SnPtTe (Pca2₁, No. 29) by AM05 → density of electronic states g(E) within roughly 0.4 eV on either side of the Fermi level 0.159 states/eV per atom
In₂Te (C2/m, No. 12), (001) surface plane, 12.4 Å film by HSE06 (remark: doubtful: it includes the strain energy of another functional's geometry) → specific surface energy -0.08 J/m²
BaGa2Ge2 (Cmcm), neutral Ge interstitial, 30-atom cell, from the pure elements by WC (remark: doubtful: it includes the strain energy of another functional's geometry) → E_f 1.49 eV
Ni₃Co₃Ru (R3m, No. 160) by r2SCAN (remark: doubtful) → E_form 0.10 eV atom⁻¹
ordered Ge₀.₅Si₃Sn₀.₅C₃ (Cm, No. 8), neutral Si vacancy (site 5 of 6), 28-atom cell, from the pure elements by optB88-vdW (remark: doubtful: it includes the strain energy of another functional's geometry) → E_f 0.27 eV
TaZrHfS₆ (P312, No. 149), neutral O interstitial, 27-atom cell by MS-B86bl → density of electronic states g(E) within roughly 0.4 eV on either side of the Fermi level 0.309 states/eV per atom
CdAs₂ (I4₁22, No. 98), As-site Li, 1 in 16 by mBEEF (remark: doubtful: it includes the strain energy of another functional's geometry) → substitutional energy 1.06 eV
ordered Sr₁.₅Ca₀.₅PtCuAl₄ (Cm, No. 8) by r²SCAN+SOC → density of electronic states g(E) within roughly 0.4 eV on either side of the Fermi level 0.398 states/eV per atom